## Mg2 Nb3 W5 (space group P4/nmm)
r²SCAN results
volume: 18 A^3/atom

## Co1 Ni1 O4 Y1 (space group P$\bar{1}$)
r2SCAN+U results
volume: 11 A^3/atom